Computed values

Al$_2$CuAgO$_4$ in P$\bar{6}$m2, hexagonal; SevenNet-l3i5 (machine-learned potential); enthalpy of formation -2.02 eV atom⁻¹
Ni11Si5 in Pm-3m; r2SCAN+rVV10; enthalpy of formation -0.39 eV atom⁻¹
Pb$_2$Hg$_2$SeTe$_3$ in Cm, monoclinic; PBEsol (remark: doubtful: it relaxed to a cell whose proportions differ from the given one's by over 8%); enthalpy of formation -0.22 eV atom⁻¹
Ag$_6$BiSbS$_4$Se$_4$ in P1, triclinic; LDA (remark: doubtful: it includes the strain energy of another functional's geometry); enthalpy of formation -0.01 eV atom⁻¹
FeIn$_3$ in P4$_2$/mnm, tetragonal; HSE06 (remark: doubtful: a missing or small moment may come from starting with too little spin, or none); enthalpy of formation 0.37 eV atom⁻¹
Tl$_3$AlSn$_4$ in Cmmm, orthorhombic; PBEsol; enthalpy of formation 0.03 eV atom⁻¹
Mn7Ni in Pmmm; MACE-MPA-0 (machine-learned potential); enthalpy of formation 0.00 eV atom⁻¹
C26H8Br2F14N2O4 in P-1; r2SCAN+D3(BJ); enthalpy of formation -0.74 eV atom⁻¹